DFT results

Crystal & Space group & Functional & Remark & Result \\
\hline
monoclinic La$_{3}$K$_{3}$S$_{3}$Te$_{2}$Se & No. 8 & BEEF-vdW & - & atomic volume 34 Å^3/atom \\
monoclinic Sn$_{3}$Se$_{4}$Te$_{2}$ & No. 12 & optB88-vdW & - & atomic volume 30 Å^3/atom \\
Hg4SeTe3 & P3m1 & GGA-PBEsol & without LO-TO splitting & top zone-centre optical mode 159 1/cm \\
orthorhombic Ti$_{2}$LaKO$_{6}$ & No. 44 & r2SCAN+D3(BJ) & doubtful & reciprocal of the direction-averaged inverse hole effective mass 2.348 m_0 \\